{"formula": "amorphous phase of Y₂O₃", "case": "one H2O molecule, most stable site in a single supercell, center 2.11 Å from the nearest unperturbed host atom, shortest guest–host distance d(H–O) = 1.58 Å", "xc": "r²SCAN+rVV10", "remark": "not checked against measurements; a learned potential made the glass; bonds of the glass change; for the intact gas, which may also react with the glass", "dissolution energy (referenced to the free gas, negative if favorable) [eV]": -0.63, "zero-point correction to the dissolution energy [eV]": 0.10}
{"formula": "added calcium atom in sp²-hybridized amorphous BN", "case": "charge q = +2, EF − E_VBM = Eg/2, mean of the per-cell minimum-energy sites", "xc": "DFT (r2SCAN)", "remark": "not checked against measurements; the glass is a bond-switching model; the glass settled further in some cells", "formation energy in the Ca-rich limit (bulk Ca reference) [eV]": -1.67, "insertion energy relative to an isolated Ca atom [eV]": -3.78}
{"formula": "HfC", "sg": "Fm-3m", "case": "Cu on Hf's site", "xc": "PBEsol on r²SCAN geometries", "remark": "not checked against measurements", "E_sol(Cu), μ_Cu = E_bulk(Cu), μ_Hf = E_bulk(Hf) [eV]": 7.20}
{"formula": "amorphous SiO2 of ordinary density, built by bond switching", "case": "one N2 molecule, at one cell's lowest site, centred 3.25 Å from the nearest atom of the undisturbed glass, closest contact N to O 3.13 Å", "xc": "rev-vdW-DF2 on r²SCAN+rVV10 geometries", "remark": "not checked against measurements; the glass is a bond-switching model", "dissolution energy (referenced to the free gas, negative if favorable) [eV]": -0.28}
{"formula": "interstitial Cu in Si-rich a-SiN:H (13 at.% H)", "case": "charge state 0, averaged over the lowest-energy site in each cell", "xc": "DFT (r2SCAN)", "remark": "not checked against measurements; the glass is a bond-switching model; the guest binds to a flaw of the glass in some cells", "formation energy in the Cu-rich limit (bulk Cu reference) [eV]": 1.80, "insertion energy relative to an isolated Cu atom [eV]": -2.10}
{"formula": "extra La atom in amorphous SiOₓ with x = 1.5", "case": "charge q = +3, EF − E_VBM = Eg/2, mean of the per-cell minimum-energy sites", "xc": "PBEsol on r²SCAN geometries", "remark": "not checked against measurements; the glass is a bond-switching model; the glass settled further in some cells", "formation energy in the La-rich limit (bulk La reference) [eV]": 2.14, "insertion energy relative to an isolated La atom [eV]": -2.60}
{"formula": "amorphous phase of Al₂SiO₅", "case": "one H2 molecule, most stable site in a single supercell, center 2.57 Å from the nearest unperturbed host atom, shortest guest–host distance d(H–O) = 2.38 Å", "xc": "PBE0-D3(BJ) on r²SCAN+rVV10 geometries", "remark": "not checked against measurements; a learned potential made the glass", "dissolution energy (referenced to the free gas, negative if favorable) [eV]": 0.00}
{"formula": "MoC", "sg": "P-6m2, #187", "case": "Co_Mo, chemical potentials bounded by the elemental phases or spontaneous vacancy formation, competing compounds not considered", "xc": "RPBE on r²SCAN geometries", "remark": "not checked against measurements", "dissolution energy of Co from bulk Co (Mo-rich) [eV]": 2.32, "dissolution energy of Co from bulk Co (C-rich) [eV]": 1.96}